Task: estimate the r2SCAN, against HSE06's band edges result for the point defect Hg_Al in GaAl7N8 [Cm, No. 8].
Answer: donor CTL below the CB minimum 4.50 eV, acceptor ionization energy 1.51 eV, depth ΔE of the deepest defect level from the closer of E_c and E_v 1.51 eV, peak emission energy E_em of the defect 3.24 eV and classical capture barrier 5.49 eV

Q: What does r2SCAN, against HSE06's band edges give for N on O's site in CaO3 [Aea2]?
A: The donor CTL below the CB minimum is 3.69 eV, the acceptor ionization energy is 1.63 eV and the depth ΔE of the deepest defect level from the closer of E_c and E_v is 1.63 eV.

Task: estimate the a hydrogen-like model (on r2SCAN+rVV10's band mass) result for the point defect Na_i in BiSb7Te12 [C2/m, No. 12] (remark: a hydrogen-like estimate).
Answer: donor CTL below the CB minimum 0.00 eV and depth ΔE of the deepest defect level from the closer of E_c and E_v 0.00 eV

Task: estimate the r2SCAN, against HSE06's band edges result for the point defect Tl_Pb in Pb8Zr5Ti3O24 [Pm, No. 6].
Answer: donor CTL below the CB minimum 2.61 eV, acceptor ionization energy 1.01 eV, depth ΔE of the deepest defect level from the closer of E_c and E_v 1.01 eV, peak emission energy E_em of the defect 1.78 eV and classical capture barrier 0.76 eV

Q: What does a hydrogen-like model (on r2SCAN+rVV10's band mass) give for the point defect Be_i in HgIn4As4Se [R3m, No. 160] (remark: a hydrogen-like estimate)?
A: The donor CTL below the CB minimum is 0.00 eV and the depth ΔE of the deepest defect level from the closer of E_c and E_v is 0.01 eV.

Q: What does r2SCAN+rVV10, against HSE06's band edges give for the point defect H_i in Ag2MgSiTe4 [I-4, No. 82]?
A: The donor CTL below the CB minimum is 1.04 eV, the acceptor ionization energy is 0.73 eV, the depth ΔE of the deepest defect level from the closer of E_c and E_v is 0.73 eV and the formation energy of interstitial H⁺ with the Fermi level at the valence band maximum is 0.99 eV.

Task: estimate the r2SCAN+rVV10, against HSE06's band edges result for the point defect P_i in In4Te3 [Pnnm, No. 58].
Answer: donor CTL below the CB minimum 0.22 eV, acceptor ionization energy 0.25 eV and depth ΔE of the deepest defect level from the closer of E_c and E_v 0.22 eV

Q: What does r2SCAN, against HSE06's band edges give for the point defect Ge_N in MgB9N [R-3m, No. 166]?
A: The donor CTL below the CB minimum is 1.37 eV, the acceptor ionization energy is 1.97 eV, the depth ΔE of the deepest defect level from the closer of E_c and E_v is 1.00 eV, the peak emission energy E_em of the defect is 1.42 eV and the classical capture barrier is 0.92 eV.

Task: estimate the r2SCAN, against HSE06's band edges result for the point defect C_i in layered perovskite La2Ti2O7 [P21, No. 4].
Answer: donor CTL below the CB minimum 1.11 eV, acceptor ionization energy 3.37 eV and depth ΔE of the deepest defect level from the closer of E_c and E_v 1.11 eV

Q: What does r2SCAN, against HSE06's band edges give for the point defect Si_i in Pb3TiO5 [P21, No. 4]?
A: The donor CTL below the CB minimum is 0.72 eV and the depth ΔE of the deepest defect level from the closer of E_c and E_v is 1.35 eV.

Task: estimate the r2SCAN+rVV10, against HSE06's band edges result for the point defect V_Zn in ZnAlON [Pmc21, No. 26].
Answer: donor CTL below the CB minimum 3.23 eV

Task: estimate the r2SCAN+rVV10, against HSE06's band edges result for the point defect Fe_Sb in Sb4Se3S3 [Pmc21, No. 26].
Answer: donor CTL below the CB minimum 1.38 eV, acceptor ionization energy 0.98 eV, depth ΔE of the deepest defect level from the closer of E_c and E_v 0.52 eV and peak emission energy E_em of the defect 0.73 eV

Task: estimate the r2SCAN+rVV10, against HSE06's band edges result for the point defect Si_As in realgar (As4S4) [P21/c, No. 14].
Answer: donor CTL below the CB minimum 2.01 eV, acceptor ionization energy 1.02 eV, depth ΔE of the deepest defect level from the closer of E_c and E_v 1.02 eV, peak emission energy E_em of the defect 0.90 eV and classical capture barrier 0.61 eV

Q: What does a hydrogen-like model (on r2SCAN's band mass) give for N vacancy in BaHfN2 [P4/nmm] (remark: a hydrogen-like estimate)?
A: The donor CTL below the CB minimum is 0.01 eV.

Q: What does r2SCAN, against HSE06's band edges give for the point defect Sb_S in beta-CuSCN [P63mc, No. 186]?
A: The donor CTL below the CB minimum is 2.65 eV, the acceptor ionization energy is 1.39 eV and the depth ΔE of the deepest defect level from the closer of E_c and E_v is 1.39 eV.

Q: What does r2SCAN+rVV10, against HSE06's band edges give for the point defect Li_i in Sb16Se21S3 [P-1, No. 2]?
A: The donor CTL below the CB minimum is 0.13 eV, the acceptor ionization energy is 1.34 eV and the depth ΔE of the deepest defect level from the closer of E_c and E_v is 0.13 eV.

Q: What does r2SCAN, against HSE06's band edges give for the point defect C_N in α-Ge3N4?
A: The donor CTL below the CB minimum is 2.19 eV, the depth ΔE of the deepest defect level from the closer of E_c and E_v is 1.61 eV, the acceptor ionization energy is 2.27 eV, the classical capture barrier is 0.84 eV and the acceptor-related emission peak energy is 1.55 eV.

Task: estimate the r2SCAN, against HSE06's band edges result for the point defect Pt_Bi in α-BiNbO4.
Answer: donor CTL below the CB minimum 3.08 eV, acceptor ionization energy 2.11 eV and depth ΔE of the deepest defect level from the closer of E_c and E_v 2.11 eV

Task: estimate the r2SCAN+rVV10, against HSE06's band edges result for interstitial F in Ag2HgSnS4 [Pmn21].
Answer: donor CTL below the CB minimum 0.83 eV, acceptor ionization energy 0.31 eV and depth ΔE of the deepest defect level from the closer of E_c and E_v 0.31 eV

Q: What does r2SCAN, against HSE06's band edges give for the point defect Na_i in delta′-SrSiO3?
A: The donor CTL below the CB minimum is 0.57 eV and the depth ΔE of the deepest defect level from the closer of E_c and E_v is 0.57 eV.

Task: estimate the a hydrogen-like model (on r2SCAN's band mass) result for the point defect Li_i in Ca3MgO4 [Cmmm, No. 65] (remark: a hydrogen-like estimate).
Answer: donor CTL below the CB minimum 0.03 eV and depth ΔE of the deepest defect level from the closer of E_c and E_v 0.03 eV

Task: estimate the r2SCAN, against HSE06's band edges result for the point defect Cu_Zn in ZnH2C4O4 [C2/c, No. 15].
Answer: donor CTL below the CB minimum 4.12 eV, acceptor ionization energy 3.61 eV, depth ΔE of the deepest defect level from the closer of E_c and E_v 1.07 eV, peak emission energy E_em of the defect 3.03 eV and classical capture barrier 3.96 eV

Task: estimate the r2SCAN, against HSE06's band edges result for the point defect Li_i in La3Ga5HfO14 [P321, No. 150].
Answer: donor CTL below the CB minimum 0.20 eV and depth ΔE of the deepest defect level from the closer of E_c and E_v 0.20 eV

Task: estimate the r2SCAN+rVV10, against HSE06's band edges result for Re on Mo's site in MoS2 [P63/mmc] (remark: relaxed again to a volume 9% larger than its try's).
Answer: donor CTL below the CB minimum 0.40 eV, acceptor ionization energy 1.45 eV and depth ΔE of the deepest defect level from the closer of E_c and E_v 0.40 eV